Fm-3m Li2Te(110) on F-43m Li2AgSb(100), fit 3 was studied in r2SCAN+rVV10 with HSE06 band edges, where its valence-band offset (Li2Te minus Li2AgSb) equals -2.42 eV and its conduction-band offset (Li2Te minus Li2AgSb) equals -0.167 eV. P6/mmm TiB2(0001) on Pm-3m Ti3InN(111), fit 2 was studied in r2SCAN+rVV10, where its W_sep equals 7.36 J m⁻², its closest atomic contact across the interface equals 2.32 Å and its work function of TiB2 minus that of Ti3InN equals 1.72 eV. Within r2SCAN+rVV10, a monoclinic CuAl(11-2)/cubic NaBr(100) stack is found to have a closest atomic contact across the interface of 2.53 Å and an interface dipole of 1.01 eV. tetragonal CaMoO4(001) with a cubic CaF2(110) overlayer, fit 3 was studied in r2SCAN+rVV10 with HSE06 band edges, where its valence-band offset (CaF2 minus CaMoO4) equals -1.65 eV and its conduction-band offset (CaF2 minus CaMoO4) equals 3.02 eV. Within r2SCAN+rVV10, a cubic VN(100)/cubic YPtSb(100) stack (remark: this method failed a lab check: work of separation) is found to have a W_sep of 1.44 J m⁻². Within r2SCAN+rVV10, a cubic Au(111)/rhombohedral GeTe(11-20) stack (remark: this method failed a lab check: work of separation) is found to have a W_sep of 1.10 J m⁻². an orthorhombic Ga(100)/trigonal CaI2(0001) stack was studied in r2SCAN+rVV10, where its closest atomic contact across the interface equals 4.07 Å and its interface dipole equals 0.196 eV. Within r2SCAN+rVV10, a tetragonal TiAl(101)/cubic Al(111) stack is found to have a W_sep of 3.22 J m⁻², a closest atomic contact across the interface of 2.77 Å and a work function of TiAl minus that of Al of 0.305 eV. Ir(001) in contact with SrF2(111) was studied in r2SCAN+rVV10 with HSE06 band edges, where its n-type SBH equals 4.26 eV. Within r2SCAN+rVV10 with HSE06 band edges, cubic La2Zr2O7(110) with a cubic SrTiO3(110) overlayer is found to have a valence-band offset (SrTiO3 minus La2Zr2O7) of 0.0277 eV and a conduction-band offset (SrTiO3 minus La2Zr2O7) of -2.18 eV. orthorhombic InGaN2(100) [wurtzite (11-20)] with a cubic ZnSe(100) overlayer was studied in r2SCAN+rVV10 with HSE06 band edges, where its valence-band offset (ZnSe minus InGaN2) equals -0.281 eV and its conduction-band offset (ZnSe minus InGaN2) equals 0.466 eV. Within DFT-r2SCAN, Ge(110) with a RuO2 overlayer is found to have an interfacial energy per unit area (γ_int) of -1.92 J m⁻². ThMg2Si2 (thorium magnesium silicide) (P4/mmm, tetragonal) was studied in DFT-r2SCAN, where its mass density equals 5.41 g/cm3, its formation energy ΔE_cp relative to the most competing phases equals -19 meV per atom, its cohesive energy equals 4.19 eV atom⁻¹ and its DOS at E_F equals 0.36 per eV per atom. Within r2SCAN+rVV10, R-3m GaGeTe(0001) on R-3 ScCl3(0001) is found to have a W_sep of 0.167 J m⁻², a closest atomic contact across the interface of 3.72 Å and an interface dipole of 0.0256 eV. Within r2SCAN+rVV10 with HSE06 band edges, rhombohedral B6O(0001) with a cubic Li2Te(111) overlayer is found to have a valence-band offset (Li2Te minus B6O) of 0.580 eV and a conduction-band offset (Li2Te minus B6O) of 0.696 eV. Within r2SCAN+rVV10 with HSE06 band edges, cubic Pd(100) on a cubic NaCl(100) substrate (remark: this method failed a lab check: a barrier's change between two metals on one substrate) is found to have an n-type SBH of 2.47 eV and a p-type SBH of 4.21 eV.